Simulation summary

potassium metaaluminate in No. 122
functional: an optimally tuned hybrid (PBE-based)
computed smallest vertical gap minus fundamental gap at the optimally tuned hybrid level: 0.00 eV
tuned fraction of short-range exact exchange: 34.9 %
Wannier function spread (tuning orbital): 2.25 Å²

Ca₂MgMoO₆ in No. 14
functional: an optimally tuned hybrid (PBE-based, with a spin-orbit correction)
computed smallest vertical gap minus fundamental gap at the optimally tuned hybrid level: 0.07 eV

BiAuBr₆ in No. 15
functional: an optimally tuned hybrid (PBE-based, with a spin-orbit correction)
computed smallest vertical gap minus fundamental gap at the optimally tuned hybrid level: 0.05 eV

calcium tetraborate in No. 31
functional: an optimally tuned hybrid (PBE-based)
computed smallest vertical gap minus fundamental gap at the optimally tuned hybrid level: 0.34 eV
tuned fraction of short-range exact exchange: 36.0 %
Wannier function spread (tuning orbital): 0.82 Å²

K₂PoO₃ in No. 8
functional: an optimally tuned hybrid (PBE-based, with a spin-orbit correction)
computed smallest vertical gap minus fundamental gap at the optimally tuned hybrid level: 0.54 eV

La₂NbSiN₅ in No. 46
functional: an optimally tuned hybrid (PBE-based, with a spin-orbit correction)
computed smallest vertical gap minus fundamental gap at the optimally tuned hybrid level: 0.21 eV

BePO₃F in No. 4
functional: an optimally tuned hybrid (PBE-based)
computed smallest vertical gap minus fundamental gap at the optimally tuned hybrid level: 0.14 eV
tuned fraction of short-range exact exchange: 38.8 %
Wannier function spread (tuning orbital): 1.27 Å²

alpha-anhydrous cadmium sulfate
functional: an optimally tuned hybrid (PBE-based, with a spin-orbit correction)
computed smallest vertical gap minus fundamental gap at the optimally tuned hybrid level: 0.31 eV

rock-salt silver monochloride
functional: an optimally tuned hybrid (PBE-based, with a spin-orbit correction)
computed smallest vertical gap minus fundamental gap at the optimally tuned hybrid level: 2.21 eV

YPaO4 in R-3m
functional: an optimally tuned hybrid (PBE-based, with a spin-orbit correction)
computed smallest vertical gap minus fundamental gap at the optimally tuned hybrid level: 0.00 eV

CdSiN₂ in No. 33
functional: an optimally tuned hybrid (PBE-based, with a spin-orbit correction)
computed smallest vertical gap minus fundamental gap at the optimally tuned hybrid level: 0.54 eV

CaBe₂N₂ in No. 140
functional: an optimally tuned hybrid (PBE-based)
computed smallest vertical gap minus fundamental gap at the optimally tuned hybrid level: 0.11 eV
tuned fraction of short-range exact exchange: 24.4 %
Wannier function spread (tuning orbital): 1.66 Å²

SrIF in P4/nmm
functional: an optimally tuned hybrid (PBE-based, with a spin-orbit correction)
computed smallest vertical gap minus fundamental gap at the optimally tuned hybrid level: 0.00 eV

ScSeBr in Pmmn
functional: an optimally tuned hybrid (PBE-based, with a spin-orbit correction)
computed smallest vertical gap minus fundamental gap at the optimally tuned hybrid level: 0.05 eV

CsAgH₂ in No. 227
functional: an optimally tuned hybrid (PBE-based, with a spin-orbit correction)
computed smallest vertical gap minus fundamental gap at the optimally tuned hybrid level: 0.00 eV

SrCdSiS4 in I-4
functional: an optimally tuned hybrid (PBE-based, with a spin-orbit correction)
computed smallest vertical gap minus fundamental gap at the optimally tuned hybrid level: 0.08 eV